LiFeHf2O6 (lithium iron hafnium oxide) (R3, no. 146) / WC / magnetic moment 0.50 μ_B/atom
NaRuBi2O6 (sodium ruthenium bismuth oxide) (P2_1/c, no. 14), (001) facet, film 8.0 angstroms in thickness / HISS (remark: not the ground state) / magnetic moment 0.30 μ_B/atom
perovskite GdCrO3, (100) facet, film 11.0 angstroms in thickness / r2SCAN meta-GGA (remark: not the ground state) / magnetic moment 2.00 μ_B/atom
intermetallic MgZr3Co2 (P4/mmm, no. 123), (101) facet, film 11.8 angstroms in thickness / HSE06 hybrid DFT / magnetic moment 0.31 μ_B/atom